Simulation summary

crystal & space group & system & method & result \\
\hline
SnPt3S8 & P2/m & sheet, 2 layers & r²SCAN & ionization energy 6.34 eV \\
CuInSeS & P1, no. 1 & - & vdW-DF2 & volume 25.9 Å³/atom \\
VPt3 & Pm-3m & Mg substituting for Pt, 1 in 24 & r²SCAN & substitution energy -0.52 eV \\
LuSeO3Cl & Pnma, no. 62 & N-for-O substitution (N_O) (2-fold site), 1 out of 12 & WC & net spin moment of the cell 1 μB; largest spin moment on one atom 0.736 μB \\
ordered Hf0.5Ti0.5NbO4 & Pm, no. 6 & Se-for-O substitution (Se_O) (site 1 of 8), 1 out of 16 & HSE & substitution energy 2.66 eV \\
cubic lithium sulfide & - & - & r²SCAN & computed band gap 3.87 eV \\
Pt2CuAl & P4/mmm & Ag substituting for Cu, 1 in 8 & r²SCAN & density of states within about 0.4 eV of the Fermi level 0.208 states/eV per atom \\
La2Pt4AlGe3 & P-4m2, no. 115 & Ba-for-La substitution (Ba_La), 1 out of 8 & vdW-DF3-opt1 & density of states within about 0.4 eV of the Fermi level 0.557 states/eV per atom \\